[r2SCAN meta-GGA] tetragonal KLi2In3As4 (I-4m2): calculated Eg = 0.55 eV